According to PBEsol, a neutral In monovacancy (V_In) (site 3 of 8) in a sheet of In4Se3S (32-atom cell) (remark: doubtful: the cells may differ in a second way, such as a distortion that only some of them made, so their differences needn't come from the stated change) has a net spin magnetisation per cell of 0.333 μ_B and a largest local magnetic moment (spin contribution) of 0.027 μ_B.

According to HSE06, the (11-20) surface plane of In2Ga2P3As (P3m1) (8.0 Å film) has an E_vac − E_VBM of 5.71 eV.

According to SevenNet-0 (machine-learned potential), Al12GeP7As2Sb2 (P1) (close pair) has a defect pairing energy (negative when pairing is favourable) of -0.083 eV.

At the r²SCAN+D3(BJ)-ATM level, a substitutional Ba impurity at the La site (Ba_La) in MgLa2ZrO6 (P2_1/c) (1 in 8) shows a theoretical largest energy gap near the Fermi level of 4.717 eV and a theoretical highest occupied to lowest unoccupied eigenvalue gap of 0.026 eV.